Relaxed structures from a DFT study of interstitial Fe at the Frank partial of vacancy type in Si (Fd-3m)

They can include metastable forms and reference structures, such as a clean host or a free molecule. Learned potentials proposed many of the starting structures, and made any amorphous part.

The defect in the dipole's cell (FeSi616, charge +1, net moment 3 μB), relaxed in r2SCAN:
617
Lattice="21.269 -20.057 -2.2998 19.0102 20.057 1.6686 0 0 15.3992" pbc="T T T"
Si 31.863 -7.05 -0.558
Si 34.042 -6.051 -0.59
Si 34.054 -3.657 -0.615
Si 29.588 -3.151 -0.613
Si 36.287 -2.792 -0.624
Si 23.003 -13.381 -0.362
Si 23.031 -11.029 -0.366
Si 29.717 -10.592 -0.448
Si 25.259 -10.156 -0.395
Si 25.29 -7.797 -0.395
Si 20.737 -7.296 -0.357
Si 27.48 -6.794 -0.434
Si 20.727 -4.988 -0.351
Si 27.506 -4.417 -0.42
Si 22.929 -4.21 -0.36
Si 18.591 -1.135 -0.364
Si 18.449 -17.28 -0.34
Si 20.721 -16.522 -0.348
Si 20.748 -14.172 -0.34
Si 16.195 -13.327 -0.311
Si 16.2 -10.961 -0.291
Si 18.484 -10.341 -0.33
Si 18.496 -8.021 -0.336
Si 14.018 -6.879 -0.291
Si 14.034 -4.544 -0.328
Si 16.34 -4.169 -0.343
Si 22.751 -1.93 -0.288
Si 11.751 -9.696 -0.176
Si 11.726 -7.31 -0.159
Si 24.86 -1.106 -0.213
Si 7.359 -6.054 -0.085
Si 24.835 1.162 -0.116
Si 7.394 -3.635 -0.044
Si 9.662 -2.883 -0.048
Si 2.824 -0.381 0.041
Si 27.118 1.385 0.043
Si 7.313 0.441 0.129
Si 9.548 -0.345 0.24
Si 30.74 0.324 1.073
Si 32.974 -0.445 1.193
Si 30.734 -3.89 1.32
Si 32.918 -2.878 1.309
Si 13.176 -1.365 1.277
Si 39.71 -0.38 1.302
Si 37.463 0.393 1.278
Si 30.722 -6.32 1.369
Si 15.454 -1.136 1.435
Si 30.601 2.84 1.389
Si 32.889 3.595 1.374
Si 32.921 6.104 1.391
Si 26.373 -13.252 1.536
Si 26.4 -10.876 1.524
Si 28.58 -9.876 1.484
Si 28.615 -7.487 1.478
Si 24.125 -7.134 1.538
Si 26.311 -3.856 1.53
Si 15.428 1.129 1.532
Si 28.568 7.341 1.487
Si 28.521 9.736 1.515
Si 21.868 -17.287 1.575
Si 24.125 -16.487 1.568
Si 17.323 -14.122 1.614
Si 24.146 -14.124 1.56
Si 19.601 -13.419 1.587
Si 19.627 -11.081 1.591
Si 21.881 -10.312 1.563
Si 15.11 -10.096 1.64
Si 21.898 -7.98 1.563
Si 15.106 -7.75 1.627
Si 17.396 -7.242 1.592
Si 17.416 -4.943 1.582
Si 24.121 -4.806 1.554
Si 19.634 -4.225 1.577
Si 12.965 -3.653 1.595
Si 19.603 -1.92 1.57
Si 21.745 -1.147 1.633
Si 17.536 1.951 1.607
Si 26.27 6.908 1.612
Si 21.801 10.359 1.649
Si 24.082 10.979 1.615
Si 24.096 13.341 1.623
Si 12.838 -10.647 1.712
Si 26.066 -1.569 1.716
Si 21.694 1.153 1.684
Si 17.356 4.229 1.68
Si 23.934 4.189 1.666
Si 12.774 4.424 1.739
Si 26.236 4.577 1.669
Si 19.556 5.007 1.671
Si 19.548 7.313 1.677
Si 14.993 7.809 1.714
Si 21.787 8.04 1.656
Si 15.025 10.168 1.714
Si 17.253 11.044 1.685
Si 17.283 13.396 1.681
Si 19.539 14.187 1.661
Si 19.568 16.537 1.667
Si 21.841 17.292 1.659
Si 8.414 -6.999 1.822
Si 10.655 -6.362 1.791
Si 10.661 -3.945 1.837
Si 23.837 1.918 1.79
Si 12.803 6.802 1.753
Si 10.568 10.602 1.767
Si 3.98 -3.552 1.909
Si 6.25 -2.802 1.898
Si 3.999 2.802 1.943
Si 10.693 3.149 1.932
Si 6.233 3.664 1.934
Si 6.243 6.058 1.909
Si 8.421 7.06 1.877
Si 6.199 -0.388 2.028
Si 27.682 0.134 2.028
Si 3.962 0.408 1.978
Si 10.566 0.683 2.222
Si 29.716 -0.677 2.95
Si 12.603 -0.117 3.144
Si 34.087 0.401 3.139
Si 34.054 -3.656 3.238
Si 29.589 -3.143 3.238
Si 36.286 -2.789 3.226
Si 36.325 -0.393 3.191
Si 31.863 -7.05 3.293
Si 34.042 -6.05 3.261
Si 34.049 2.821 3.298
Si 36.316 3.573 3.26
Si 29.618 3.966 3.34
Si 31.858 7.018 3.345
Si 29.717 -10.592 3.402
Si 27.48 -6.791 3.415
Si 27.507 -4.413 3.431
Si 16.45 -1.9 3.38
Si 29.621 6.383 3.39
Si 18.447 -17.278 3.513
Si 20.719 -16.521 3.502
Si 20.745 -14.171 3.508
Si 23.001 -13.381 3.487
Si 16.188 -13.32 3.546
Si 23.031 -11.029 3.484
Si 18.483 -10.339 3.52
Si 25.259 -10.155 3.455
Si 18.497 -8.021 3.514
Si 25.29 -7.796 3.455
Si 20.736 -7.296 3.493
Si 20.726 -4.99 3.499
Si 14.034 -4.547 3.521
Si 16.339 -4.169 3.506
Si 22.927 -4.214 3.489
Si 18.591 -1.135 3.485
Si 18.54 1.165 3.536
Si 14.22 1.585 3.452
Si 25.18 7.774 3.545
Si 25.172 10.117 3.533
Si 27.445 10.667 3.461
Si 16.202 -10.959 3.556
Si 14.018 -6.881 3.556
Si 22.749 -1.935 3.562
Si 24.857 -1.113 3.636
Si 20.682 1.937 3.6
Si 27.315 3.669 3.581
Si 13.973 3.871 3.639
Si 20.646 4.243 3.594
Si 16.162 4.822 3.615
Si 22.863 4.964 3.592
Si 16.16 7.149 3.631
Si 22.889 7.261 3.577
Si 18.386 7.997 3.606
Si 18.405 10.329 3.605
Si 13.885 10.887 3.645
Si 20.658 11.099 3.58
Si 13.912 13.263 3.633
Si 20.685 13.438 3.581
Si 16.139 14.137 3.609
Si 22.961 14.141 3.557
Si 16.162 16.5 3.602
Si 18.419 17.3 3.594
Si 11.759 -9.716 3.654
Si 11.729 -7.327 3.685
Si 24.829 1.152 3.735
Si 11.668 7.496 3.691
Si 11.705 9.886 3.686
Si 7.36 -6.055 3.765
Si 7.394 -3.636 3.806
Si 9.662 -2.883 3.803
Si 9.562 6.327 3.8
Si 2.824 -0.381 3.891
Si 0.577 0.393 3.867
Si 27.107 1.381 3.896
Si 7.368 2.878 3.862
Si 9.549 3.896 3.85
Si 7.313 0.441 3.979
Si 9.548 -0.345 4.091
Si 30.736 0.358 4.928
Si 32.97 -0.426 5.041
Si 13.176 -1.366 5.126
Si 37.463 0.395 5.128
Si 30.723 -6.317 5.219
Si 30.736 -3.885 5.169
Si 32.916 -2.866 5.156
Si 39.709 -0.38 5.152
Si 30.618 2.896 5.219
Si 32.882 3.659 5.222
Si 28.58 -9.875 5.333
Si 28.616 -7.485 5.328
Si 15.454 -1.137 5.284
Si 32.924 6.076 5.254
Si 28.552 7.348 5.337
Si 21.867 -17.286 5.425
Si 24.124 -16.486 5.417
Si 24.145 -14.123 5.409
Si 19.6 -13.42 5.437
Si 26.373 -13.252 5.386
Si 19.626 -11.082 5.439
Si 26.4 -10.875 5.374
Si 21.88 -10.313 5.413
Si 21.898 -7.98 5.413
Si 17.396 -7.241 5.441
Si 24.124 -7.134 5.388
Si 17.416 -4.943 5.432
Si 24.121 -4.807 5.404
Si 19.634 -4.226 5.427
Si 26.31 -3.857 5.38
Si 12.965 -3.654 5.444
Si 19.603 -1.92 5.419
Si 15.428 1.128 5.381
Si 28.523 9.736 5.366
Si 17.323 -14.124 5.462
Si 15.11 -10.094 5.487
Si 15.107 -7.75 5.475
Si 21.745 -1.148 5.482
Si 21.692 1.151 5.534
Si 17.536 1.95 5.457
Si 17.356 4.229 5.53
Si 23.942 4.186 5.514
Si 26.246 4.566 5.501
Si 19.555 5.007 5.522
Si 26.264 6.9 5.464
Si 19.549 7.313 5.526
Si 21.788 8.04 5.506
Si 21.801 10.358 5.499
Si 17.253 11.043 5.535
Si 24.082 10.979 5.466
Si 24.096 13.341 5.473
Si 17.284 13.395 5.531
Si 19.539 14.187 5.511
Si 19.568 16.537 5.517
Si 21.841 17.292 5.509
Si 12.836 -10.645 5.56
Si 10.657 -6.37 5.635
Si 26.063 -1.571 5.566
Si 23.834 1.916 5.639
Si 12.774 4.424 5.589
Si 12.803 6.802 5.603
Si 14.993 7.809 5.564
Si 15.025 10.168 5.564
Si 10.568 10.602 5.617
Si 8.415 -7 5.672
Si 10.662 -3.95 5.684
Si 6.25 -2.802 5.748
Si 8.421 7.06 5.727
Si 3.98 -3.552 5.759
Si 3.962 0.408 5.828
Si 3.999 2.802 5.793
Si 10.693 3.15 5.782
Si 6.233 3.664 5.784
Si 6.243 6.058 5.759
Si 6.198 -0.388 5.878
Si 27.68 0.13 5.876
Si 10.566 0.684 6.072
Si 29.717 -0.672 6.795
Si 36.324 -0.395 7.04
Si 12.604 -0.117 6.994
Si 34.087 0.402 6.991
Si 31.864 -7.049 7.142
Si 34.041 -6.046 7.11
Si 34.052 -3.65 7.084
Si 29.59 -3.139 7.087
Si 36.286 -2.789 7.076
Si 34.036 2.816 7.122
Si 36.304 3.57 7.11
Si 16.45 -1.9 7.23
Si 29.618 3.968 7.184
Si 29.626 6.387 7.233
Si 31.866 7.024 7.196
Si 23.001 -13.381 7.338
Si 23.031 -11.029 7.333
Si 29.717 -10.591 7.252
Si 25.259 -10.155 7.305
Si 25.29 -7.796 7.305
Si 20.736 -7.297 7.342
Si 27.481 -6.79 7.265
Si 20.726 -4.99 7.348
Si 27.509 -4.412 7.28
Si 22.926 -4.214 7.339
Si 18.591 -1.136 7.335
Si 14.221 1.585 7.301
Si 27.446 10.668 7.309
Si 18.445 -17.278 7.357
Si 20.718 -16.522 7.352
Si 20.745 -14.171 7.357
Si 16.188 -13.32 7.395
Si 16.202 -10.959 7.402
Si 18.483 -10.34 7.369
Si 18.497 -8.021 7.363
Si 14.017 -6.881 7.405
Si 14.034 -4.547 7.37
Si 16.339 -4.169 7.356
Si 22.747 -1.935 7.412
Si 18.539 1.164 7.386
Si 20.681 1.936 7.449
Si 27.316 3.67 7.425
Si 20.649 4.242 7.443
Si 22.866 4.962 7.438
Si 22.887 7.259 7.428
Si 25.176 7.771 7.394
Si 25.174 10.115 7.381
Si 20.658 11.099 7.429
Si 20.685 13.438 7.431
Si 22.961 14.141 7.406
Si 18.419 17.3 7.444
Si 11.758 -9.715 7.501
Si 11.729 -7.327 7.534
Si 24.855 -1.114 7.486
Si 13.973 3.87 7.489
Si 16.162 4.821 7.465
Si 16.161 7.148 7.481
Si 11.668 7.496 7.54
Si 18.387 7.997 7.456
Si 11.705 9.886 7.535
Si 18.405 10.329 7.455
Si 13.885 10.887 7.495
Si 13.912 13.264 7.484
Si 16.139 14.137 7.459
Si 16.161 16.501 7.451
Si 7.36 -6.055 7.614
Si 9.662 -2.883 7.649
Si 24.83 1.152 7.584
Si 7.394 -3.636 7.655
Si 2.824 -0.381 7.741
Si 0.577 0.394 7.716
Si 27.108 1.382 7.742
Si 7.368 2.878 7.712
Si 9.549 3.896 7.7
Si 9.562 6.327 7.65
Si 7.313 0.441 7.828
Si 9.549 -0.345 7.939
Si 30.735 0.358 8.776
Si 32.97 -0.427 8.888
Si 30.736 -3.886 9.017
Si 32.916 -2.866 9.007
Si 13.177 -1.366 8.976
Si 39.709 -0.38 9.002
Si 37.462 0.395 8.976
Si 30.723 -6.317 9.068
Si 15.454 -1.137 9.134
Si 30.618 2.896 9.064
Si 32.882 3.658 9.057
Si 32.924 6.076 9.104
Si 26.374 -13.252 9.235
Si 26.4 -10.875 9.224
Si 28.58 -9.875 9.183
Si 28.616 -7.485 9.178
Si 24.124 -7.134 9.238
Si 26.31 -3.858 9.229
Si 15.428 1.129 9.231
Si 28.552 7.347 9.18
Si 28.523 9.736 9.215
Si 21.868 -17.287 9.273
Si 24.125 -16.486 9.267
Si 17.324 -14.122 9.309
Si 24.146 -14.123 9.259
Si 19.602 -13.419 9.288
Si 19.627 -11.081 9.288
Si 21.881 -10.312 9.263
Si 15.11 -10.096 9.334
Si 21.898 -7.98 9.262
Si 15.106 -7.75 9.324
Si 17.396 -7.242 9.29
Si 17.415 -4.944 9.281
Si 24.12 -4.807 9.254
Si 19.633 -4.226 9.276
Si 12.965 -3.654 9.293
Si 19.603 -1.92 9.269
Si 21.744 -1.149 9.333
Si 17.536 1.95 9.307
Si 26.247 4.566 9.347
Si 26.264 6.899 9.312
Si 21.802 10.358 9.349
Si 24.083 10.979 9.313
Si 24.096 13.341 9.323
Si 12.838 -10.646 9.406
Si 26.062 -1.572 9.416
Si 21.692 1.151 9.384
Si 17.356 4.229 9.38
Si 23.942 4.185 9.362
Si 12.774 4.424 9.438
Si 19.556 5.007 9.37
Si 19.549 7.313 9.377
Si 14.994 7.808 9.413
Si 21.789 8.04 9.356
Si 15.026 10.167 9.414
Si 17.253 11.044 9.385
Si 17.284 13.396 9.381
Si 19.539 14.187 9.36
Si 19.568 16.537 9.367
Si 21.841 17.292 9.359
Si 8.415 -7 9.523
Si 10.655 -6.362 9.48
Si 10.661 -3.945 9.533
Si 23.834 1.916 9.488
Si 12.803 6.801 9.453
Si 10.568 10.602 9.466
Si 3.98 -3.552 9.608
Si 6.25 -2.802 9.597
Si 3.999 2.802 9.642
Si 10.693 3.149 9.631
Si 6.233 3.664 9.633
Si 6.243 6.059 9.608
Si 8.421 7.06 9.576
Si 6.198 -0.388 9.727
Si 27.678 0.13 9.723
Si 3.962 0.409 9.678
Si 10.566 0.683 9.921
Si 29.714 -0.68 10.637
Si 12.603 -0.117 10.843
Si 34.086 0.401 10.841
Si 34.054 -3.657 10.931
Si 29.589 -3.145 10.935
Si 36.286 -2.789 10.925
Si 36.325 -0.393 10.889
Si 31.864 -7.051 10.991
Si 34.042 -6.051 10.958
Si 34.043 2.824 10.952
Si 36.312 3.573 10.961
Si 29.619 3.965 11.028
Si 31.857 7.02 11.044
Si 29.717 -10.592 11.101
Si 27.48 -6.791 11.115
Si 27.507 -4.414 11.13
Si 16.449 -1.899 11.08
Si 29.621 6.382 11.078
Si 18.449 -17.28 11.208
Si 20.721 -16.522 11.201
Si 20.749 -14.172 11.206
Si 23.004 -13.381 11.187
Si 16.201 -10.96 11.25
Si 23.031 -11.029 11.183
Si 18.485 -10.342 11.219
Si 25.26 -10.155 11.154
Si 18.495 -8.022 11.212
Si 25.29 -7.796 11.155
Si 20.736 -7.298 11.192
Si 20.725 -4.991 11.198
Si 14.034 -4.545 11.22
Si 16.339 -4.169 11.205
Si 22.926 -4.214 11.189
Si 18.591 -1.135 11.185
Si 18.54 1.165 11.236
Si 14.22 1.585 11.151
Si 25.181 7.773 11.243
Si 25.173 10.117 11.23
Si 27.446 10.667 11.157
Si 16.199 -13.326 11.251
Si 11.751 -9.698 11.334
Si 14.018 -6.88 11.253
Si 22.747 -1.935 11.262
Si 24.855 -1.113 11.336
Si 20.682 1.937 11.299
Si 27.316 3.667 11.271
Si 13.973 3.87 11.339
Si 20.648 4.243 11.292
Si 16.162 4.821 11.315
Si 22.865 4.963 11.284
Si 16.16 7.148 11.331
Si 22.891 7.261 11.279
Si 18.386 7.996 11.306
Si 18.405 10.329 11.305
Si 13.885 10.887 11.343
Si 20.658 11.099 11.279
Si 13.913 13.263 11.331
Si 20.685 13.438 11.281
Si 16.139 14.137 11.309
Si 22.962 14.141 11.256
Si 16.161 16.501 11.301
Si 18.419 17.3 11.294
Si 11.726 -7.311 11.381
Si 24.829 1.152 11.433
Si 11.668 7.496 11.39
Si 11.705 9.886 11.384
Si 7.36 -6.054 11.463
Si 7.394 -3.635 11.505
Si 9.662 -2.883 11.5
Si 9.549 3.896 11.55
Si 9.562 6.327 11.499
Si 2.824 -0.381 11.59
Si 0.578 0.393 11.566
Si 27.108 1.38 11.59
Si 7.368 2.878 11.561
Si 7.313 0.441 11.678
Si 9.548 -0.345 11.79
Si 30.742 0.32 12.625
Si 32.975 -0.448 12.734
Si 13.176 -1.366 12.826
Si 37.463 0.394 12.826
Si 30.723 -6.321 12.917
Si 30.735 -3.891 12.866
Si 32.919 -2.881 12.853
Si 39.71 -0.38 12.851
Si 30.594 2.844 12.899
Si 32.882 3.619 12.916
Si 28.58 -9.876 13.033
Si 28.615 -7.487 13.027
Si 15.454 -1.137 12.984
Si 32.925 6.112 12.964
Si 28.569 7.339 13.03
Si 21.869 -17.287 13.124
Si 24.126 -16.487 13.117
Si 24.146 -14.124 13.109
Si 19.608 -13.421 13.137
Si 26.374 -13.252 13.085
Si 19.626 -11.082 13.139
Si 26.4 -10.876 13.074
Si 21.881 -10.313 13.113
Si 21.897 -7.98 13.112
Si 17.399 -7.24 13.141
Si 24.124 -7.134 13.088
Si 17.415 -4.941 13.131
Si 24.121 -4.806 13.104
Si 19.635 -4.225 13.126
Si 26.31 -3.856 13.08
Si 12.965 -3.654 13.144
Si 19.603 -1.919 13.119
Si 15.428 1.128 13.081
Si 28.522 9.735 13.067
Si 17.333 -14.127 13.162
Si 15.127 -10.088 13.187
Si 15.107 -7.74 13.175
Si 21.745 -1.147 13.182
Si 21.693 1.153 13.234
Si 17.535 1.95 13.157
Si 17.356 4.229 13.229
Si 23.937 4.188 13.211
Si 26.241 4.576 13.182
Si 19.556 5.007 13.22
Si 26.271 6.907 13.165
Si 19.548 7.313 13.226
Si 21.787 8.04 13.205
Si 21.801 10.358 13.199
Si 17.253 11.043 13.234
Si 24.082 10.979 13.164
Si 24.096 13.341 13.172
Si 17.284 13.395 13.23
Si 19.539 14.187 13.21
Si 19.568 16.537 13.216
Si 21.841 17.292 13.209
Si 12.835 -10.552 13.262
Si 10.655 -6.364 13.335
Si 26.064 -1.569 13.266
Si 23.836 1.918 13.337
Si 12.774 4.424 13.288
Si 12.803 6.802 13.302
Si 14.993 7.809 13.263
Si 15.025 10.168 13.263
Si 10.568 10.601 13.315
Si 8.413 -6.998 13.372
Si 10.661 -3.946 13.384
Si 6.25 -2.802 13.447
Si 8.421 7.06 13.426
Si 3.98 -3.552 13.458
Si 3.962 0.408 13.527
Si 3.999 2.802 13.492
Si 10.693 3.149 13.481
Si 6.233 3.664 13.483
Si 6.243 6.058 13.458
Si 6.198 -0.388 13.577
Si 27.682 0.134 13.573
Si 10.566 0.683 13.771
Si 29.711 -0.69 14.493
Si 36.327 -0.397 14.739
Si 12.603 -0.117 14.694
Si 34.08 0.372 14.687
Si 34.059 2.78 14.823
Si 36.316 3.569 14.809
Si 16.449 -1.899 14.93
Si 29.577 3.878 14.876
Fe 31.8 4.654 14.89
Si 29.655 6.398 14.933
Si 31.893 7.133 14.893
Si 14.22 1.585 15.001
Si 27.446 10.668 15.008
Si 18.54 1.165 15.086
Si 20.682 1.937 15.149
Si 27.266 3.687 15.13
Si 20.648 4.243 15.142
Si 22.865 4.964 15.137
Si 22.888 7.261 15.127
Si 25.178 7.773 15.093
Si 25.173 10.117 15.081
Si 20.658 11.099 15.129
Si 20.685 13.438 15.13
Si 22.961 14.141 15.106
Si 16.162 16.5 15.15
Si 18.419 17.3 15.144
Si 13.973 3.871 15.188
Si 16.162 4.822 15.164
Si 16.16 7.149 15.18
Si 11.668 7.496 15.24
Si 18.386 7.997 15.156
Si 11.705 9.886 15.235
Si 18.404 10.329 15.155
Si 13.885 10.887 15.194
Si 13.912 13.263 15.181
Si 16.139 14.137 15.158
Si 9.562 6.327 15.35
Si 0.578 0.393 15.416
Si 7.368 2.878 15.412
Si 9.549 3.896 15.4
